| crystal | space group | system | functional | result |
|---|---|---|---|---|
| La4N2Te2Se | C2/m | at 300 K | r²SCAN+rVV10 | median vg of heat-carrying phonons along the κ_max direction 1.5 km s⁻¹; median lifetime of the phonons responsible for heat conduction along the easiest heat-flow direction 8.7 ps |
| monoclinic silicon diselenide (SiSe2) | #14 | 600 K | r²SCAN+rVV10 | median phonon group velocity (heat-carrying modes, minimum-κ direction) 1.0 km s⁻¹; median lifetime of heat-carrying phonons along the direction of lowest thermal conductivity 8.8 ps |